Calculations on the (Y$_{Al}$–Hf$_{Al}$) defect complex in AlN (aluminum nitride) (charge -1, spin 1, about Cs symmetry, nucleus: N with 3 Al at 1.86 to 1.88 Å, 1 Hf at 2.12 Å and 1 Y at 2.97 Å, 2.12 Å from the atom with the most spin) with DD-PBE0 on HSE06 geometries yield an isotropic ¹⁴N hyperfine coupling a of 4.30 MHz, an axial ¹⁴N hyperfine coupling b (A∥ = a + 2b) of -0.88 MHz, a quadrupole coupling eQVzz/h of ¹⁴N of -0.94 MHz and a net spin on the atom (in its Voronoi cell) of 0.102 electrons.